We ran DFT-PBE on hafnium germanate (100) in No. 65 (13.1 Å thick layer) and found that its nearest-neighbor distance averaged over all atoms is 1.929 Å, its distance between the top and bottom atomic planes of the slab is 12.77 Å and its shortest interatomic distance d_min is 1.812 Å.

When HfZr2N3 (10-10) in No. 164 (11.1 Å thick layer) is calculated with DFT-PBEsol, the nearest-neighbor distance averaged over all atoms is 2.164 Å, the distance between the top and bottom atomic planes of the slab is 9.804 Å and the shortest interatomic distance d_min is 2.018 Å.

We ran r2SCAN+D3(BJ) on an ultrathin sheet of HfPtSe3Te in No. 6 (1-layer) and found that its nearest-neighbor distance averaged over all atoms is 2.571 Å, its out-of-plane distance between the outermost atoms is 3.396 Å, its cell length a is 3.759 Å and its b-axis lattice constant is 6.253 Å.

When the (0001) surface of D019 WCo3 in P63/mmc (8.2 Å film) is calculated with DFT-PBE, the nearest-neighbor distance averaged over all atoms is 2.452 Å, the distance between the top and bottom atomic planes of the slab is 6.121 Å and the shortest interatomic distance d_min is 2.445 Å.

When AgCo3 (111) in No. 221 (8.5 Å thick layer) is calculated with DFT-PBE, the nearest-neighbor distance averaged over all atoms is 2.471 Å, the distance between the top and bottom atomic planes of the slab is 7.007 Å and the shortest interatomic distance d_min is 2.415 Å.

When LiSiNO (100) in No. 29 (10.4 Å thick layer) is calculated with DFT-PBEsol, the nearest-neighbor distance averaged over all atoms is 1.697 Å, the distance between the top and bottom atomic planes of the slab is 8.840 Å and the shortest interatomic distance d_min is 1.581 Å.

When Ni2In3 (0001) in No. 164 (21.5 Å thick layer) is calculated with DFT-PBE, the nearest-neighbor distance averaged over all atoms is 2.661 Å, the distance between the top and bottom atomic planes of the slab is 19.87 Å and the shortest interatomic distance d_min is 2.636 Å.

We ran DFT-PBE on the (11-20) surface of InGaAsSb in R3m (4.4 Å film) and found that its nearest-neighbor distance averaged over all atoms is 2.562 Å, its distance between the top and bottom atomic planes of the slab is 3.192 Å and its shortest interatomic distance d_min is 2.443 Å.

When hexagonal lanthanum oxide (0001) in No. 164 (12.1 Å thick layer) is calculated with DFT-r2SCAN, the nearest-neighbor distance averaged over all atoms is 2.429 Å, the distance between the top and bottom atomic planes of the slab is 10.35 Å and the shortest interatomic distance d_min is 2.349 Å.

When WMo (100) in No. 65 (7.9 Å thick layer) is calculated with DFT-PBEsol, the nearest-neighbor distance averaged over all atoms is 2.641 Å, the distance between the top and bottom atomic planes of the slab is 6.018 Å and the shortest interatomic distance d_min is 2.607 Å.

We ran DFT-PBE on the (110) surface of Co in Fm-3m (5.0 Å film) and found that its nearest-neighbor distance averaged over all atoms is 2.399 Å, its distance between the top and bottom atomic planes of the slab is 3.450 Å and its shortest interatomic distance d_min is 2.399 Å.

We ran DFT-PBE on Zr2NiP (010) in No. 11 (7.3 Å thick layer) and found that its nearest-neighbor distance averaged over all atoms is 2.456 Å, its distance between the top and bottom atomic planes of the slab is 5.607 Å and its shortest interatomic distance d_min is 2.300 Å.

We ran DFT-PBE on GaAl4PAs4 (11-20) in No. 160 (6.0 Å thick layer) and found that its nearest-neighbor distance averaged over all atoms is 2.434 Å, its distance between the top and bottom atomic planes of the slab is 4.569 Å and its shortest interatomic distance d_min is 2.335 Å.

When cubic aluminum phosphide (110) (7.7 Å thick layer) is calculated with DFT-PBEsol, the nearest-neighbor distance averaged over all atoms is 2.334 Å, the distance between the top and bottom atomic planes of the slab is 6.203 Å and the shortest interatomic distance d_min is 2.326 Å.

When an ultrathin sheet of V2MoReS8 is calculated with DFT-PBE, the nearest-neighbor distance averaged over all atoms is 2.361 Å, the out-of-plane distance between the outermost atoms is 3.049 Å, the cell length a is 6.319 Å, the b-axis lattice constant is 10.99 Å, the avg. distance from Mo to its 6 NNs is 2.399 Å and the avg. distance from V to its 6 NNs is 2.356 Å.

We ran DFT-PBE on CoCuAl (100) in No. 107 (4.3 Å thick layer) and found that its nearest-neighbor distance averaged over all atoms is 2.432 Å, its distance between the top and bottom atomic planes of the slab is 3.118 Å and its shortest interatomic distance d_min is 2.334 Å.